With r2SCAN+D3(BJ), we obtain for C6H7NSe3 (P21/m) a calculated E_gap of 0.9 eV.